a Ga vacancy near the interface of pseudomorphic Al0.5Ga0.5N on GaN(0001), 6.2 Å into the GaN from interface 1, the Ga face, (0001), of GaN against Al0.5Ga0.5N, at a site bonded to 4 N
functional: TASK
remark: one site in one model; the defect moves or rebonds away from this site; the same calculation in HSE06 missed its lab check
effective U for charge state +3: 0.84 eV

the reaction AlH3(N(CH3)3)* → AlH2(N(CH3)3)* + H* on Mo(110) precovered with 2.3 acac per nm², 1.75 nm² cell, acac: acetylacetonate
functional: rev-vdW-DF2
remark: this method missed its lab check on clean surfaces' barriers; the layer has a lower arrangement that the search missed
transition-state energy referenced to the vapor-phase reactant: -2.85 eV

clean (001) face of HfO<sub>2</sub> in the monoclinic phase, F atom (in F4Mo; bonded to Mo; F-Mo 1.86 Å) of reacted MoF6 (split into F4Mo (on Hf and O) and 2 × F (on Hf)), adsorbed at an areal density of 0.95/nm²
functional: r2SCAN+rVV10
remark: the surface is metastable, as it has a lower form; other products may be lower
Δz above the uppermost heavy atom of the adsorbate-free surface: 2.0 Å

SiH3Cl adsorbed on Si-terminated PtSi(011) (axes b < a < c) precovered with 4.4 PF3 per nm², 1.58 nm² cell
functional: RPBE//rev-vdW-DF2
remark: the same calculation in rev-vdW-DF2 missed its lab check on clean surfaces; the layer rearranges into a lower form than its reference; the search may have missed a lower arrangement of the layer
binding energy to the surface (negative if bound): 0.18 eV
adsorption energy relative to that on the clean surface (positive = destabilized): -0.01 eV

amorphous In-Zn oxide (In:Zn = 1:3), Zn atom (bonded to 4 O; 3.46 Å from the defect) at interstitial H (charge -1; as H on metal; nearest metals Zn at 1.5 Å, Zn at 1.8 Å, Zn at 2.1 Å, Zn at 2.7 Å and Zn at 3.1 Å)
functional: HSE06 on r2SCAN geometries
remark: such values missed their lab check; a learned potential made the glass; usually not the lowest form at this charge
⁶⁷Zn quadrupole coupling constant (C_Q): -18.5 MHz

amorphous In-Ga-Zn oxide (In:Ga:Zn = 2:1:3), O atom (bonded to 2 In and 2 Zn at 2.01 to 2.13 Å), defect-free, quenched sample 7
functional: r2SCAN with semicore states
remark: such values missed their lab check; a learned potential made the glass; the sign means little, as η is near 1
¹⁷O quadrupolar coupling constant C_Q: -0.90 MHz

C3≡Si• dangling bond near the SiO<sub>2</sub>/4H-SiC(11-20) interface, 0.8 Å into the 4H-SiC from interface 1, total charge 0, reaction: Si-H + H′2 → Si-H′ + HH′
functional: RPBE + transition-state theory with a kT/h prefactor
remark: one path at one site in one model; an end point may not be fully relaxed; the same calculation in HSE06 missed its lab check
log10(k<sub>f</sub>/s⁻¹) with zero-point energy correction at 125 °C: -20.2
log10(k<sub>f</sub>/s⁻¹) with zero-point energy correction at 400 °C: -6.4

Mg at the coincidence-site interface joining W(001) to TiN(001), one solute atom per 0.80 nm², with TiN strained -0.2% and -0.2% to fit a 8:9 surface-cell match at 45° rotation
functional: DFT-r2SCAN
remark: not checked against measurements; an idealized interface, with no sites tried inside the TiN
free-surface segregation energy of a solute from a substitutional site in bulk W to the W fracture surface (negative if bound): -3.24 eV